First-principles data

Mg2VF6 (P42/mnm) by hybrid DFT (HSE06) -> phonon mean-free-path at a normalised accumulated thermal conductivity of 0.5 at 300 K (Peierls–Boltzmann equation, HSE06) 23.5 nm, four-phonon scattering rate normalized to the total rate for heat-carrying phonons at 300 K (BTE at the HSE06 level) 7.4 %
SmZn₂ (Imma), (011) face by DFT (r2SCAN) -> E_vac − EF 3.13 eV
OsGe (P2₁3) by Boltzmann equation in r2SCAN -> r2SCAN BTE coherent share of κ_lat at 300 K 0.95 %, anisotropy factor κ_lat(max)/κ_lat(min) at T = 300 K from the BTE with the r2SCAN meta-GGA 1.00, lowest principal lattice thermal conductivity at 300 K from the phonon Boltzmann equation with r2SCAN force constants 9.04 W/m·K, ⟨Γ/ω⟩ (phonon BTE, r2SCAN, 300 K) 0.70 %, r2SCAN BTE lattice thermal conductivity at 300 K, averaged over x, y and z 9.04 W/m·K, average lattice thermal conductivity at 300 K for a grain size of 50 nm (r2SCAN) 4.8 W/m·K
Na₂CoGeO₄ (Pc) by HSE06, on the structure from r2SCAN+U -> electronic part of the relative permittivity (εel) 2.81
NaCaTiTaO₆ (P2₁) by DFT (r2SCAN) -> ΔHf -3.17 eV per atom
AgRhS2 (R-3m) by HSE06 with spin-orbit coupling where it matters, at 300 K -> HSE06 hole DOS mass 5.92 mₑ
Pb₂MgO₃ (Pnma) by hybrid DFT (HSE06) -> theoretical minimum vertical gap between the valence and conduction bands 3.11 eV
WZnAl₂ (I4/mmm) by r2SCAN, from the Fermi surface -> average plasma frequency ωp 2.34 eV
CaBe2Ge2-type ThNi₂P₂ by r2SCAN+rVV10 -> magnetic moment 0.00 μB per atom
zircon-type tantalum orthoborate by hybrid DFT (HSE06) -> theoretical energy gap 5.26 eV
La₃GaO₆ (Cmc2₁) by r2SCAN, quasi-harmonic to first order -> αV/3 at 300 K (r2SCAN) 9.2 ×10⁻⁶ K⁻¹, average linear thermal expansion coefficient from 300 to 1000 K calculated with r2SCAN 10.2 ×10⁻⁶ K⁻¹, Grüneisen γ (300 K, r²SCAN) 1.54, αV BT (300 K, r²SCAN) 3.33 MPa/K
LuBiSe₂ (R-3m) by r2SCAN+rVV10 -> bulk modulus B 53 GPa
Ba3Ti2O7 (I4/mmm) by r2SCANh, of the electrons alone, at long wavelengths -> birefringence 0.043, real part of the refractive index 2.200
La₂InN (Cmcm) by Boltzmann equation in the hybrid HSE06 (remark: without scattering by electrons; metallic, and in good metals electrons carry most of the heat; the lattice part leaves out scattering by electrons, so may be too high) -> κL,max/κL,min at 300 K (HSE06, BTE) 2.29, HSE06-BTE phonon thermal conductivity at 300 K, minimised over all directions 1.71 W/m·K, average lattice thermal conductivity at 300 K (HSE06) 2.85 W/m·K
Zn₂TeS (I-42d), temperature: 600, bands: hse06, carriers: holes, doping: 19 by perturbation theory (r2SCAN) -> ε_inf specified in the AMSET settings 6.8
Y₆N₅F (C2/m) by DFT (r2SCAN) -> electrical resistivity of a square nanowire 8 nm wide at 300 K (r2SCAN, with any SOC correction) 37.3 μΩ-cm, Drude momentum relaxation time of electrons at 300 K in r2SCAN, with any spin-orbit coupling correction included 13.7 fs, phonon-limited resistivity at 77 K from the Ziman formula (r2SCAN, including any spin-orbit correction) 1.12 μΩ-cm, plasma frequency (r2SCAN, with any SOC correction) 4.39 eV, phonon-limited (1/ρ)(dρ/dT) at T = 300 K 0.455 % per K, ρ_max/ρ_min over directions (r2SCAN, SOC-corrected where applicable) 1.10